crystal & space group & method & net spin moment [μB/atom] \\
\hline
Ta₄Ni₉Li₁₀O₂₄ & P1, No. 1 & DFT-r2SCAN & 0.04 \\
Ti₈Ge₁₅RuO₄₈ & P1, No. 1 & DFT-HSE06 & 0.00 \\
RbAlTiO4 & Pna21 & DFT-r2SCAN & 0.00 \\
VTiB₂C & R3̄m, No. 166 & DFT-r2SCAN & 0.00 \\